- indium zinc oxide (amorphous, 1 In per 3 Zn), Zn atom (bonded to 5 O at 1.93 to 2.41 Å), quenched structure 6, no defects: LAK on r²SCAN geometries (remark: such values missed their lab check; a learned potential made the glass) QCC C_Q for Zn-67 -25.8 MHz